compound & case & functional & remark & energy of the defect at the boundary minus that of the same defect in bulk CoSi₂ [eV] \\
\hline
diffusion of the Si vacancy along the coincidence interface of Si-terminated CoSi2(111) with N-terminated wurtzite AlN(000-1) & commensurate 9:13 interface supercell, rotated 13.9°, AlN strained 0.7%/0.7% & DFT-PBEsol & the same calculation in r2SCAN missed its lab check; an idealized interface & -1.76 \\
diffusion of the interstitial H along the coincidence interface of Si-terminated CoSi2(111) with two sheets of graphene & lattice-matched at 3:7 surface cells with a 10.9° twist, mismatch strain of 0.1% and 0.1% taken up by graphene & rev-vdW-DF2 & the same calculation in r2SCAN missed its lab check; an idealized interface & -1.28 \\